formula, method, remark, Cahill-Pohl minimum thermal conductivity at 300 K [W/(m K)], "κ_min (Cahill-Pohl, high-T limit) [W/(m K)]", longitudinal speed of sound [km/s], S-wave velocity [km/s]
In22.7Ga11.7Sn4.7O60.9 glass, r2SCAN+rVV10, a learned potential made the glass, 0.92, 1.0, 5.07, 2.55